Computed values

[optB88-vdW] NbMoN2 [R-3m], at 3 GPa: calculated band gap = 0.00 eV
[AM05] Hf4MnPd3 [P4/mmm, No. 123]: energy of formation = -0.55 eV per atom
[r2SCAN+D3(BJ)] C8H8Br4 [P2_1/c, No. 14], +2.25% (001) biaxial strain: hole mass (harmonic mean over directions) = 1.641 m_e, energy relative to the unstrained cell = 0.884 meV/atom, mean in-plane stress, positive in tension = 0.436 GPa
[MACE-MPA-0 (machine-learned potential)] Ir12Co2Ni [I4/m, No. 87], (001) plane strained biaxially by +1.6%, remaining dimensions unchanged: energy relative to the unstrained cell = 17.31 meV/atom, mean in-plane stress, positive in tension = 11.94 GPa
[WC] Ba2CoZnO2S2 [P3m1, No. 156], keeping the Sr2CoZnO2S2 lattice: largest spin moment on one atom = 2.184 μB
[PET-OMAD-S (machine-learned potential)] La3TiSb5 [P6_3/mcm, No. 193], uniaxial strain ε = -2% along [11-20]: energy relative to the unstrained cell = 1.979 meV/atom, uniaxial stress, positive in tension = -1.275 GPa
[DFT-HSE06] Sr2ScFe3O9 [P-3m1, No. 164]: calculated band gap = 0.00 eV
[optPBE-vdW] Ge2Te5 [C2/m, No. 12]: volume = 33.7 Å³ per atom